In diffusion along the Σ5 (310)[001] symmetric tilt grain boundary in fcc Cu by RPBE (remark: the same calculation in r2SCAN missed its lab check) → Q ∥ [001] (incl. any defect formation) 1.37 eV, Q ∥ [1-30] (incl. any defect formation) 1.46 eV, activation energy difference relative to bulk diffusion, along the easiest direction -0.10 eV, difference between grain-boundary and bulk activation energies plus segregation energy (lowest-barrier direction) -0.98 eV